Calculated properties

- antifluorite Mg₂C (111) surface, 18.8 Å film: HSE06 hybrid DFT computed lowest direct band-gap energy E_dir 1.506 eV